Computed values

At the r2SCAN+rVV10 level, the cubic perovskite-type KMgF₃ (110)/Ag (111) interface shows an interfacial distance of 2.39 angstrom.

At the r2SCAN level, Ti₅Te₈ (C2/m, monoclinic) shows a net magnetization of 0.0 Bohr magnetons per atom.

According to r2SCAN+rVV10 with HSE06 band edges, orthorhombic CaB₂O₄ (001) on cuprite Cu₂O (110) has a ΔE_v (CaB₂O₄ relative to Cu₂O) of -3.97 eV and a ΔE_c (CaB₂O₄ relative to Cu₂O) of 1.30 eV.

According to r2SCAN+rVV10 with HSE06 band edges, F-43m BeTe(100) on Fm-3m PrN(100) (remark: 4f levels left out) has a ΔE_v (BeTe relative to PrN) of 0.452 eV and a ΔE_c (BeTe relative to PrN) of 2.42 eV.

At the r2SCAN with hybrid band edges level, the a-Al₀.₉Mg₀.₁O₁.₄₅/GaN insulator-semiconductor interface (remark: a learned potential made the glass) shows a valence band offset (barrier for holes) of 1.58 eV.

At the r2SCAN+rVV10 with HSE06 band edges level, monoclinic La₂Si₂O₇ (001) on yellow TlI (010), coincidence cell 2 shows a ΔE_v (La₂Si₂O₇ relative to TlI) of -2.55 eV and a ΔE_c (La₂Si₂O₇ relative to TlI) of 2.15 eV.

At the r2SCAN+rVV10 with HSE06 band edges level, Fm-3m Pt(100) on I4/mmm Ca2ZnN2(001) (remark: this method failed a lab check: a barrier's change between two metals on one substrate) shows an n-type SBH of 0.930 eV and a p-type SBH of 0.669 eV.

According to r2SCAN+rVV10, hexagonal InGaO₃ (112̄0) covered by rhombohedral CuAlO₂ (011̄2) has a work of interfacial separation of 1.17 J/m^2, a shortest nearest-neighbour distance across the interface of 1.93 angstrom and an interface dipole (ID) of 0.719 eV.